DFT results

freestanding (111)-oriented monoclinic HfO<sub>2</sub> (P21/c) thin film with a thickness of 6 cation layers, bare film, 1 Hf replaced by Ti per 49 Å², dopants in the first cation layer | r2SCAN+rVV10 (remark: not checked against measurements) | mean effective coordination number (ECoN) of Ti: 3.8 | average bond length d<sub>avg</sub> at the Ti site: 1.862 angstrom | average Bader charge of Ti: 2.26 e | avg. bond-vector change (far from dopants): 0.01 angstrom